First-principles data

- NbPd5Ag2 (I4/mmm): r2SCAN meta-GGA formation enthalpy -0.28 eV per atom
- Cs2NaInF6 (Fm-3m): r2SCAN meta-GGA bulk modulus 41 GPa
- BaSiO3 (P-1): HSE06 hybrid DFT computed smallest direct band-gap energy Eg,dir 5.94 eV
- C40 TiSi2 (P6222), (11-21) surface: r2SCAN meta-GGA WF 4.12 eV; vs experimental value: TiSi2 (Fddd): work function 3.95 eV
- K2TiO3 (Pnma): r2SCAN+rVV10 net spin moment 0.00 Bohr magnetons per atom
- AuGeTe (Pmn21), (010) surface: r2SCAN meta-GGA (remark: on (010), O next to Te, H to Au) dissociation barrier of adsorbed H2O (r2SCAN) 2.09 eV, Ea(H2O(g) dissociative adsorption, r2SCAN) 1.97 eV, adsorption energy ΔE_ads of H2O dissociated into neighboring fragments, calculated with r2SCAN 1.90 eV, r2SCAN transition-state energy for H2O dissociation 1.97 eV
- HfTe2 (P-3m1): optB86b-vdW computed band-gap energy 0.00 eV
- CeZrSb (I4/mmm): r2SCAN meta-GGA surface energy for the energetically favored orientation and termination 0.95 J/m2